Computed values

## MgNb2B6 in P6/mmm
r2SCAN meta-GGA results
formation energy from the elements: -0.60 eV atom⁻¹

## Pb7GeO16 in Immm
r2SCAN meta-GGA results
formation energy from the elements: -1.03 eV atom⁻¹

## orthorhombic Sr2Au3As in Imm2
r2SCAN meta-GGA results
formation energy from the elements: -0.90 eV atom⁻¹

## tetragonal Ba2Sc2Ge2O in I4/mmm
r2SCAN+rVV10 results
formation energy from the elements: -1.58 eV atom⁻¹